DFT results

gamma-SnF2 in P41212, (101) surface, 8.6 Å film by MS2 -> conduction band minimum below the vacuum level 2.51 eV
trigonal MgZn2Te3 in P3m1 by GGA-PBE -> lattice parameter a 4.438 Å, cell length c 10.94 Å, mass per unit volume 4.784 g/cm³, average nearest-neighbor distance ⟨dNN⟩ 2.697 Å, minimum atomic pair distance r_min 2.674 Å
(110)-oriented cubic BAs surface in F-43m, 15.3 Å film by r²SCAN -> conduction band minimum below the vacuum level 4.75 eV
(100)-oriented tetragonal Ti4O5 surface in I4/m, 13.3 Å film by MACE-MPA-0 (machine-learned potential) -> specific surface energy 1.14 J/m^2
monoclinic Ge2HfSi3N8 in Pm by PET-OMAD-S (machine-learned potential) -> transverse sound velocity vt of the polycrystalline aggregate 3.607 km s⁻¹, θD^el 526.0 K
monoclinic RuCo4Si10 in C2/m, cobalt-site iron (site 1 of 2), 1 in 8 by LDA -> electronic DOS in a window of about ±0.4 eV centered on the Fermi energy 0.430 states/eV per atom
monoclinic ordered TiGe0.5Si1.5 in P2/c by GGA-PBEsol -> lattice parameter a 4.819 Å, b-axis length 8.283 Å, cell length c 4.919 Å, mass per unit volume 4.904 g/cm³, average nearest-neighbor distance ⟨dNN⟩ 2.546 Å, β (conventional cell) 119.4 °
wurtzite CdTe in P63mc by GGA-PBE -> lattice parameter a 4.676 Å, cell length c 7.665 Å [measured: a = 4.57, c = 7.47 Å (hexagonal)]
spinel CuTi2S4 in Fd-3m by LDA (remark: doubtful: it includes the strain energy of another functional's geometry) -> ΔHf -1.35 eV per atom
(110)-oriented tetragonal CoCuAl surface in I4mm, 4.0 Å film by PET-OMat-S (machine-learned potential) -> specific surface energy 1.63 J/m^2
monoclinic ordered Mg0.5Zn0.5Cl2 in P2/m, sheet, 1 layer by PBE+D3 -> VBM depth below vacuum 7.90 eV
GaAl2Sb3 in Imm2, (010) surface, 13.1 Å film by r²SCAN -> specific surface energy 0.68 J/m^2
rhombohedral BiSbSe2Te in R3m, sheet, 1 layer by rVV10 -> energy of cleavage 0.43 J/m^2
monoclinic TiWAl6 in C2/m by r²SCAN -> lattice parameter a 9.206 Å, b-axis length 3.778 Å, cell length c 7.628 Å
antifluorite K2Te by HSE06@PBE -> calculated band gap 2.85 eV
(10-10)-oriented cinnabar-type HgSe surface, 13.5 Å film by GGA-PBEsol -> calculated minimum vertical band gap 0.965 eV [measured: bulk HgSe (F-43m): band gap 0.0 eV (zero-gap material)]